DFT results

## Hf3Ti5Si8 in Pmm2, at 5 GPa
LDA results
volume: 15 Å³/atom

## wurtzite cadmium(II) selenide in P6_3mc
PBEsol+D3(BJ) results
remark: without LO-TO splitting
highest zone-center phonon frequency: 203 cm-1

## ZrTiSi2 in Pmmm
r2SCAN+rVV10 results
remark: doubtful: it includes the strain energy of another functional's geometry
formation energy: -0.5 eV/atom

## ordered Cd0.2Zn0.8Se in I-4m2, +1.6% uniaxial strain along [110]
PET-OMat-S (machine-learned potential) results
energy relative to the unstrained cell: 0.895 meV/atom
uniaxial stress, positive in tension: 0.716 GPa